When MgSiO3 post-perovskite [Cmcm] (+2.4% uniaxial strain along [100], other dimensions held) is calculated with DFT-HSE06, the calculated smallest direct gap is 6.680 eV, the energy difference ΔE with respect to the unstrained lattice is 8.444 meV atom⁻¹ and the uniaxial stress (tension positive) is 14.01 GPa. Measurements on unstrained MgSiO3 (enstatite, Pbca) find a band gap of 8.8 eV (300 K, normal-incidence specular reflectance).
We ran DFT-r2SCAN on AlC3Ge2NSi [Pm] and found that its volume is 11 Å³ per atom.
When Bi2Se2S [R3m] is calculated with rev-vdW-DF2, the direction-averaged hole mass mh (harmonic mean) is 0.328 m_0, the GH is 21.98 GPa, the isotropic Young's modulus in the Voigt–Reuss–Hill (VRH) scheme is 54.67 GPa, the C11 is 84.64 GPa and the C12 is 24.56 GPa.
When ordered W0.5Mo0.5S0.5Te1.25Se0.25 [Cm] is calculated with r²SCAN+D3(BJ), the volume is 23 Å³ per atom.